Q: What does PBEsol give for GaAl4As2Sb3 in I-4m2?
A: The transverse speed of sound in a polycrystal is 2.730 km/s and the elastic Debye temperature is 303.3 K.

Q: What does MACE-MPA-0 (machine-learned potential) give for Mn8P2Sb5As in Cm (remark: doubtful)?
A: The transverse speed of sound in a polycrystal is 2.377 km/s and the elastic Debye temperature is 301.2 K.

Q: What does MACE-MPA-0 (machine-learned potential) give for Sc6Ru3Ir2 in Immm?
A: The transverse speed of sound in a polycrystal is 2.604 km/s and the elastic Debye temperature is 331.4 K.

Task: estimate the MACE-MPA-0 (machine-learned potential) result for Na3LiNpO5 in Cm.
Answer: transverse speed of sound in a polycrystal 2.668 km/s and elastic Debye temperature 372.4 K

Task: estimate the SevenNet-l3i5 (machine-learned potential) result for HfZrNi2GaSb in Fdd2.
Answer: transverse speed of sound in a polycrystal 2.070 km/s and elastic Debye temperature 262.6 K

Q: What does r2SCAN give for Ba3Sr3Bi2SbCl3 in Cm?
A: The transverse speed of sound in a polycrystal is 1.379 km/s and the elastic Debye temperature is 136.1 K.

Q: What does EAM (force field) give for Ni3Al2AgCu9 in Cm?
A: The transverse speed of sound in a polycrystal is 1.850 km/s and the elastic Debye temperature is 265.8 K.

Q: What does PET-OMat-S (machine-learned potential) give for Zr4Ti2NbBi in Amm2?
A: The transverse speed of sound in a polycrystal is 1.535 km/s and the elastic Debye temperature is 186.7 K.

Q: What does EAM (force field) give for Pd3Cu2Au3 in Amm2?
A: The transverse speed of sound in a polycrystal is 1.652 km/s and the elastic Debye temperature is 225.7 K.

Q: What does Stillinger-Weber (force field) give for ZnHg3SSeTe2 in Fmm2?
A: The transverse speed of sound in a polycrystal is 1.556 km/s and the elastic Debye temperature is 170.4 K.

Q: What does PET-OMAD-S (machine-learned potential) give for Ag4ZnCdGe2Se6Te2 in Pm?
A: The transverse speed of sound in a polycrystal is 1.500 km/s and the elastic Debye temperature is 169.4 K.

Q: What does PBEsol give for RaBiO2I in Cmcm?
A: The transverse speed of sound in a polycrystal is 1.468 km/s and the elastic Debye temperature is 165.0 K.

Task: estimate the PBEsol result for Sr4AgAu3Bi4 in P-43m.
Answer: transverse speed of sound in a polycrystal 1.537 km/s and elastic Debye temperature 166.1 K

Task: estimate the SevenNet-l3i5 (machine-learned potential) result for Ca3MgO8 in R-3.
Answer: transverse speed of sound in a polycrystal 2.953 km/s and elastic Debye temperature 426.1 K

Q: What does SevenNet-0 (machine-learned potential) give for Ni9AgAu2C3 in P-3m1?
A: The transverse speed of sound in a polycrystal is 1.676 km/s and the elastic Debye temperature is 252.1 K.

Task: estimate the PET-OMat-S (machine-learned potential) result for Ta10AlZn in C2/m.
Answer: transverse speed of sound in a polycrystal 1.848 km/s and elastic Debye temperature 237.8 K

Q: What does PBEsol give for InAl3As2Sb2 in R3m?
A: The transverse speed of sound in a polycrystal is 2.596 km/s and the elastic Debye temperature is 285.9 K.

Q: What does PBEsol give for ZrCo4P2 in P4_2/mnm?
A: The transverse speed of sound in a polycrystal is 3.811 km/s and the elastic Debye temperature is 559.7 K.

Task: estimate the PET-OMat-S (machine-learned potential) result for Ag6NiRh2Au3 in Cmmm.
Answer: transverse speed of sound in a polycrystal 1.605 km/s and elastic Debye temperature 211.3 K

Q: What does PBEsol give for FeCo3 in P-3m1?
A: The transverse speed of sound in a polycrystal is 3.769 km/s and the elastic Debye temperature is 576.1 K.

Q: What does PET-OMat-S (machine-learned potential) give for HfTiZrNi4Si4 in Imm2?
A: The transverse speed of sound in a polycrystal is 3.735 km/s and the elastic Debye temperature is 514.8 K.

Q: What does PET-OMAD-S (machine-learned potential) give for SrTl2AsP in P1?
A: The transverse speed of sound in a polycrystal is 1.858 km/s and the elastic Debye temperature is 201.8 K.

Q: What does SevenNet-l3i5 (machine-learned potential) give for Sc2Fe4SiGeC2 in Amm2?
A: The transverse speed of sound in a polycrystal is 2.936 km/s and the elastic Debye temperature is 422.4 K.

Task: estimate the PET-OMat-S (machine-learned potential) result for CoPdHf3Si4 in Cm.
Answer: transverse speed of sound in a polycrystal 2.619 km/s and elastic Debye temperature 348.2 K

Q: What does PET-OMAD-S (machine-learned potential) give for Cd2Al8As7PS2 in Pm?
A: The transverse speed of sound in a polycrystal is 2.901 km/s and the elastic Debye temperature is 339.4 K.

Task: estimate the PET-MAD-S 1.6 (machine-learned potential) result for Ti2Ir5Rh in I4/mmm.
Answer: transverse speed of sound in a polycrystal 3.195 km/s and elastic Debye temperature 434.0 K

Task: estimate the PET-MAD-S 1.6 (machine-learned potential) result for Ca4Nb4Sn3Ge in Amm2.
Answer: transverse speed of sound in a polycrystal 2.614 km/s and elastic Debye temperature 298.7 K

Q: What does r2SCAN give for Rh2Ir3Pt3 in C222?
A: The transverse speed of sound in a polycrystal is 2.820 km/s and the elastic Debye temperature is 384.4 K.

Q: What does PBEsol give for LaYCrN4 in P21/m?
A: The transverse speed of sound in a polycrystal is 2.355 km/s and the elastic Debye temperature is 327.9 K.

Task: estimate the PET-OMat-S (machine-learned potential) result for Rh2Pt4In5Sn3 in Pm.
Answer: transverse speed of sound in a polycrystal 1.598 km/s and elastic Debye temperature 192.9 K

Task: estimate the PBEsol result for Hf3ZrW4Ag4 in I4mm.
Answer: transverse speed of sound in a polycrystal 2.242 km/s and elastic Debye temperature 287.7 K

Task: estimate the SevenNet-l3i5 (machine-learned potential) result for Pt3Ti2NiAl9 in R3.
Answer: transverse speed of sound in a polycrystal 2.162 km/s and elastic Debye temperature 284.9 K